Formula	Symmetry	System	Method	Remark	Residual resistivity ρ0 [μΩ cm]	ρ_res/c (c = defect concentration) [μΩ cm per % of sites]
Al₃Zr	I4/mmm	randomly placed Al atoms on Zr sites, D023 structure, 2.9 per 100 lattice sites, or 12% of the Zr sites, atoms at rest, averaged over directions	LDA + Kubo-Greenwood on PBEsol geometries	not checked against measurements	95.2	33